DFT results

When a Ga atom (bonded to 5 O at 1.90 to 1.99 Å) (the lower in coupling of 2 such) in a-Ga-Zn-O (cation ratio Ga:Zn = 5:1) (undefected host, quenched structure no. 2) is calculated with r²SCAN with semicore states (remark: such values missed their lab check; a learned potential made the glass), the ⁷¹Ga NMR quadrupolar coupling parameter C_Q is -15.4 MHz.